Task: estimate the r2SCAN+U result for the (010) surface plane of O9V3Zr (#9).
Answer: surface energy γ 0.97 J/m²

Q: What does r2SCAN+rVV10 give for the (10-17) surface plane of CuPt2Sn4 (#166)?
A: The surface energy γ is 1.03 J/m².

Q: What does r2SCAN+rVV10 give for the (102) surface of Mg2TeS (I-42d)?
A: The surface energy γ is 0.58 J/m².

Task: estimate the r2SCAN result for the (001) surface plane of CuAl2-type NiZr2 (treated as non-magnetic).
Answer: surface energy γ 1.96 J/m²